Al4PAs2Sb in No. 115 by PBEsol -> lowest zone-centre optic mode frequency (negative when imaginary) 62.60 cm-1
Ba2TlTaO6 in No. 225, [001] axis strained by +1.6%, remaining dimensions unchanged by PBEsol -> lowest zone-centre optic mode frequency (negative when imaginary) -114.9 cm-1
Co4Rh in No. 87, biaxially strained by +2% in the (001) plane, cell otherwise fixed by r2SCAN -> lowest zone-centre optic mode frequency (negative when imaginary) 164.3 cm-1
In7N3Sb4 in No. 146, at a pressure of 2 GPa by PET-OMAD-S (machine-learned potential) -> lowest zone-centre optic mode frequency (negative when imaginary) 34.02 cm-1
Sc2Zr2BiSb in No. 107, lattice parameters set to Sc2Ti2BiSb values by PET-OMat-S (machine-learned potential) -> lowest zone-centre optic mode frequency (negative when imaginary) 78.88 cm-1
Cs2KAuF6 in No. 225 by HSE06 (remark: doubtful: a missing or small moment may come from starting with too little spin, or none) -> lowest zone-centre optic mode frequency (negative when imaginary) -2276 cm-1
ZrRu6Si4 in No. 187 by PBEsol -> lowest zone-centre optic mode frequency (negative when imaginary) 98.28 cm-1
MoGa2Al in I4/mmm by PBEsol -> lowest zone-centre optic mode frequency (negative when imaginary) 141.9 cm-1
NaLa2RbTe4 in No. 10 by HSE06 -> lowest zone-centre optic mode frequency (negative when imaginary) 41.88 cm-1
gamma′-trinickel aluminide in No. 221, (001) biaxial strain, ε = -0.8% by HSE06 -> lowest zone-centre optic mode frequency (negative when imaginary) 215.4 cm-1
CaRu3B2 in No. 191 by SevenNet-l3i5 (machine-learned potential) -> lowest zone-centre optic mode frequency (negative when imaginary) 103.5 cm-1
Sr2RuAlO6 in No. 225, (001) biaxial strain, ε = +0.5% by r2SCAN (remark: not the ground state) -> lowest zone-centre optic mode frequency (negative when imaginary) -33.41 cm-1
AgH4MoNS4 in No. 82 by HSE06+D3 -> lowest zone-centre optic mode frequency (negative when imaginary) -172.0 cm-1
Al2SSe2 in Cc by PET-OMAD-S+D3(BJ) (machine-learned potential) -> lowest zone-centre optic mode frequency (negative when imaginary) 67.21 cm-1
WRu3Si4 in R3 by PBEsol -> lowest zone-centre optic mode frequency (negative when imaginary) 138.3 cm-1
MgCdHg3S5 in No. 160, (10-10) biaxial strain, ε = -4.5% by r2SCAN -> lowest zone-centre optic mode frequency (negative when imaginary) 13.14 cm-1
CsNaZnS2 in No. 119 by LDA+U -> lowest zone-centre optic mode frequency (negative when imaginary) 58.85 cm-1, orientationally averaged electronic relative permittivity εr,∞ 4.891, mean long-wavelength refractive index 2.212, birefringence Δn (ne − no) -0.129
chalcopyrite silver aluminum diselenide, +2% [001] uniaxial strain by HSE06 -> lowest zone-centre optic mode frequency (negative when imaginary) 34.66 cm-1
ordered Mg0.25Hg0.75S in No. 156, [1-100], [0001] shear strain component = +6.75% by HSE06 -> lowest zone-centre optic mode frequency (negative when imaginary) 24.07 cm-1
HfSn3O8 in P-4m2, -1.5% uniaxial strain along [001], other dimensions held by r2SCAN -> lowest zone-centre optic mode frequency (negative when imaginary) 43.58 cm-1, orientationally averaged electronic relative permittivity εr,∞ 3.757, mean long-wavelength refractive index 1.938, birefringence Δn (ne − no) 0.021
BaLaPd2P2 in P-3m1 by HSE06 -> lowest zone-centre optic mode frequency (negative when imaginary) 68.25 cm-1
LiIn2SbTe2 in No. 119, biaxially strained by +1.5% in the (110) plane, cell otherwise fixed by PET-OMAD-S (machine-learned potential) -> lowest zone-centre optic mode frequency (negative when imaginary) 41.02 cm-1
RbAu2PS4 in No. 23 by PBEsol -> lowest zone-centre optic mode frequency (negative when imaginary) 19.79 cm-1, orientationally averaged electronic relative permittivity εr,∞ 5.819, mean long-wavelength refractive index 2.412
Li2TeIBr5 in No. 8 by rVV10 -> lowest zone-centre optic mode frequency (negative when imaginary) 56.76 cm-1
K2GaH5 in No. 123 by LDA -> lowest zone-centre optic mode frequency (negative when imaginary) 92.64 cm-1
calcium titanate-type magnesium aluminum oxide, [100] axis strained by +2.25%, remaining dimensions unchanged by PBEsol -> lowest zone-centre optic mode frequency (negative when imaginary) 102.1 cm-1, orientationally averaged electronic relative permittivity εr,∞ 3.364, mean long-wavelength refractive index 1.834 [expt.: unstrained MgAl2O4 (Fd-3m): electronic permittivity = 3 (from n squared), refractive index = 1.72 (mean index)]
SrCaAu2P2 in No. 164 by r2SCAN -> lowest zone-centre optic mode frequency (negative when imaginary) 58.03 cm-1
Mg2S3O in No. 4 by PBEsol -> lowest zone-centre optic mode frequency (negative when imaginary) 97.58 cm-1, orientationally averaged electronic relative permittivity εr,∞ 6.053, mean long-wavelength refractive index 2.460
PbTe in P63/mmc, +1.6% uniaxial strain along [11-20], other dimensions held by PBEsol (remark: doubtful: the smearing may have much effect on the result) -> lowest zone-centre optic mode frequency (negative when imaginary) 24.28 cm-1
Ca2MoO5 in C2, at 6 GPa by PBEsol -> lowest zone-centre optic mode frequency (negative when imaginary) 155.1 cm-1
CsNaCdS2 in No. 119 by PBEsol -> lowest zone-centre optic mode frequency (negative when imaginary) 42.04 cm-1, orientationally averaged electronic relative permittivity εr,∞ 4.773, directionally averaged lattice thermal conductivity κL at 300 K 0.988 W m-1 K-1, lattice thermal conductivity κ⊥ (normal to c) at 300 K 1.235 W m-1 K-1, κL,c(300 K) 0.494 W m-1 K-1, Tr(κL)/3 at 300 K with zero isotopic mass variance 0.991 W m-1 K-1
TiAgF6 in No. 2, (001) biaxial strain, ε = +0.5% by HISS -> lowest zone-centre optic mode frequency (negative when imaginary) 40.40 cm-1